crystal	system	method	remark	result
the reaction MoCp2* → Mo(Cp)* + (Cp)* on Si-terminated Mo3Si(110)	-	harmonic transition-state theory on optB88-vdW//rev-vdW-DF2	the same calculation in rev-vdW-DF2 missed its lab check on barriers; an adsorbate's ring lies on the surface, and has nearly left its metal	log10 of the rate constant of the forward reaction in s⁻¹ at 200 °C 12.0; log10 of the rate constant of the forward reaction in s⁻¹ at 300 °C 12.2; log10 of the rate constant of the forward reaction in s⁻¹ at 400 °C 12.4
reaction Ir(CH2CHCHCH2)(Cp)* → Ir(CH2CHCCH2)(Cp)* + H* on Ir(111) precovered with 1.9 (Cp) per nm²	in-plane cell area 1.61 nm²	harmonic transition-state theory on RPBE//rev-vdW-DF2	the layer has a lower arrangement that the search missed; may be too fast, as any rise to the separated fragments isn't counted; the reactant is unbound in this method, so this means little	log10 of the rate constant of the forward reaction in s⁻¹ at 200 °C 6.5; log10 of the rate constant of the forward reaction in s⁻¹ at 300 °C 7.5; log10 of the rate constant of the forward reaction in s⁻¹ at 400 °C 8.3
the reaction ScCp2Cl* → Sc(cyclo[CCHCHCHCH])CpCl* + H* on Al/Sc-terminated Al3Sc(111) precovered with 3.4 CH3CH(CH2)CH3 per nm²	2.03 nm² cell	harmonic transition-state theory on optB88-vdW//rev-vdW-DF2	the same calculation in rev-vdW-DF2 missed its lab check on clean surfaces' barriers; may be too fast, as any rise to the separated fragments isn't counted	log10 of the rate constant of the forward reaction in s⁻¹ at 200 °C -4.1; log10 of the rate constant of the forward reaction in s⁻¹ at 300 °C -1.4; log10 of the rate constant of the forward reaction in s⁻¹ at 400 °C 0.6; log10(reaction probability per collision from the gas) at 300 °C, site blocking by the layer ignored -12.4
the reaction NH3* → NH2* + H* on Ru(0001) precovered with 2.9 CH2CHCH2 per nm²	1.02 nm² cell	harmonic transition-state theory on r²SCAN+rVV10//rev-vdW-DF2	the same calculation in rev-vdW-DF2 missed its lab check on clean surfaces' barriers	log10 of the rate constant of the forward reaction in s⁻¹ at 200 °C 5.3; log10 of the rate constant of the forward reaction in s⁻¹ at 300 °C 6.7; log10 of the rate constant of the forward reaction in s⁻¹ at 400 °C 7.8; log10(k_rev/s⁻¹) at 300 °C, per site at unit coverages 0.2
reaction SiH3N(CH3)2* → N(CH3)2* + SiH3* on Ru/Si-terminated CsCl-type RuSi(110) precovered with 4.1 N(CH3)2 per nm²	in-plane cell area 0.97 nm²	harmonic transition-state theory on r²SCAN+rVV10//rev-vdW-DF2	the same calculation in rev-vdW-DF2 missed its lab check on clean surfaces' barriers; the surface itself rearranges; the layer rearranges into a higher form than its reference, and a lower one may exist; a pose with a barely broken bond is lower; an adsorbed state may be short-lived; the saddle has no imaginary mode on a rigid slab; may be too fast, as any rise to the separated fragments isn't counted; further bonds break past the saddle	log10 of the rate constant of the forward reaction in s⁻¹ at 200 °C -7.2; log10 of the rate constant of the forward reaction in s⁻¹ at 300 °C -4.0; log10 of the rate constant of the forward reaction in s⁻¹ at 400 °C -1.7
Zn(C2H5)2* to Zn(C2H5)* + C2H5* conversion on an acac-precovered Mo(110) surface (2.3 acac per nm²)	1.75 nm² cell, acac: acetylacetonate	harmonic transition-state theory on RPBE//rev-vdW-DF2	it may split as it lands; the layer has a lower arrangement that the search missed; may be too fast, as any rise to the separated fragments isn't counted; the reactant is unbound in this method, so this means little	log10 of the rate constant of the forward reaction in s⁻¹ at 200 °C 12.7; log10 of the rate constant of the forward reaction in s⁻¹ at 300 °C 12.9; log10 of the rate constant of the forward reaction in s⁻¹ at 400 °C 13.0
reaction (Cp)* → cyclo[CCHCHCHCH]* + H* on Al/Cu-terminated η2-CuAl(001) (axes b < c < a)	-	harmonic transition-state theory on r²SCAN+rVV10//rev-vdW-DF2	the same calculation in rev-vdW-DF2 missed its lab check on barriers	log10 of the rate constant of the forward reaction in s⁻¹ at 200 °C -1.7; log10 of the rate constant of the forward reaction in s⁻¹ at 300 °C 0.8; log10 of the rate constant of the forward reaction in s⁻¹ at 400 °C 2.6; log10(k_rev/s⁻¹) at 300 °C, per site at unit coverages 1.9
Si2H6* → 2 SiH3* over Si-precovered, Si-terminated NiSi2(111) at an extra Si density of 15.6 nm⁻²	in-plane cell area 1.15 nm²	harmonic transition-state theory on rev-vdW-DF2	this method missed its lab check on clean surfaces' barriers	log10 of the rate constant of the forward reaction in s⁻¹ at 200 °C 0.1; log10 of the rate constant of the forward reaction in s⁻¹ at 300 °C 2.1; log10 of the rate constant of the forward reaction in s⁻¹ at 400 °C 3.5; log10 of the reactive sticking coefficient at 300 °C -10.4
the reaction CH3CO* → CH3* + CO* on Rh(100)	-	harmonic transition-state theory on r²SCAN+rVV10//rev-vdW-DF2	the same calculation in rev-vdW-DF2 missed its lab check on barriers	log10 of the rate constant of the forward reaction in s⁻¹ at 200 °C 2.9; log10 of the rate constant of the forward reaction in s⁻¹ at 300 °C 4.7; log10 of the rate constant of the forward reaction in s⁻¹ at 400 °C 6.0; log10(k_rev/s⁻¹) at 300 °C, per site at unit coverages 0.9
reaction SiH4* + F* → SiH3* + HF* on Si-terminated MnP-type RhSi(011) (axes b < a < c) precovered with 10.1 F per nm²	in-plane cell area 1.58 nm²	harmonic transition-state theory on rev-vdW-DF2	this method missed its lab check on clean surfaces' barriers; the surface itself rearranges; the layer rearranges into a lower form than its reference; an adsorbed state may be short-lived; it may split as it lands; the layer has a lower arrangement that the search missed; the barrier may be too high, as the path starts above the reactants' lowest state; may include a further rebuilding of the surface	log10 of the forward rate constant in s⁻¹ at 200 °C, per site at unit coverages -11.0; log10 of the forward rate constant in s⁻¹ at 300 °C, per site at unit coverages -6.8; log10 of the forward rate constant in s⁻¹ at 400 °C, per site at unit coverages -3.9
surface step SiH3N(CH3)2* → N(CH3)2* + SiH3* on Si-terminated tetragonal WSi2(112) with a preadsorbed CO coverage of 9.6 nm⁻²	in-plane cell area 1.24 nm²	harmonic transition-state theory on rev-vdW-DF2	this method missed its lab check on clean surfaces' barriers; the surface itself rearranges; the layer rearranges into a lower form than its reference; an adsorbed state may be short-lived; the layer has a lower arrangement that the search missed; counts from the reactant's rearranged layer; the top may be too high, as its layer is in a higher form than the reactant's; the search may have missed a lower arrangement of the layer; may include a further rebuilding of the surface; the layer is metastable; may be too fast, as any rise to the separated fragments isn't counted	log10 of the rate constant of the forward reaction in s⁻¹ at 200 °C -2.5; log10 of the rate constant of the forward reaction in s⁻¹ at 300 °C -0.1; log10 of the rate constant of the forward reaction in s⁻¹ at 400 °C 1.6
reaction Ni(dmap)2* → Ni(CH3N(CH3)CH2C(CH3)O)(dmap)* + H* on Ni/Si-terminated NiSi(111) precovered with 2.6 N(CH3)2 per nm²	1.54 nm² cell, dmap: 1-dimethylamino-2-propoxide	harmonic transition-state theory on rev-vdW-DF2	this method missed its lab check on clean surfaces' barriers; the layer rearranges into a higher form than its reference, and a lower one may exist; a lower path, on which other bonds change too, may exist; may be too fast, as any rise to the separated fragments isn't counted	log10 of the rate constant of the forward reaction in s⁻¹ at 200 °C -8.1; log10 of the rate constant of the forward reaction in s⁻¹ at 300 °C -4.3; log10 of the rate constant of the forward reaction in s⁻¹ at 400 °C -1.7